DFT results

Calculations on Ho6Ni2Ga (Immm) with DFT (r2SCAN) (remark: 4f moments left out) yield a net magnetic moment μ of 0.00 Bohr magnetons per atom.
Calculations on cubic ordered Mg$_{0.75}$Zn$_{0.25}$Se (P$\bar{4}$3m) with hybrid DFT (HSE06) yield a computed VBM–CBM gap of 3.20 eV.
With DFT (r2SCAN), we obtain for monoclinic Sr$_5$Ga$_6$O$_{14}$ (P2$_1$/c) an atomic volume of 14.5 Å^3/atom.
Calculations on interstitial O in Fe15Ir (Pm-3m) with DFT (r2SCAN) yield a partial atomic volume of a single added O atom of 11.5 Å^3 and an O-induced change in net cell magnetic moment (one atom added) of 1.08 μB.